When Co(CH3CH(CH2)NC(CH3)NCH(CH3)CH3)(iPr-amd) adsorbed on Co(0001) (iPr-amd: N,N'-diisopropylacetamidinate) is calculated with rev-vdW-DF2, the shortest bond from adsorbate Co to surface Co is 2.23 Å, the shortest bond from adsorbate C to surface Co is 2.10 Å, the shortest bond from adsorbate H to surface Co is 1.76 Å, the shortest bond from adsorbate N to surface Co is 1.98 Å, the C-H bond length within the adsorbate is 1.16 Å and the longest C-C bond length within the adsorbate is 1.54 Å.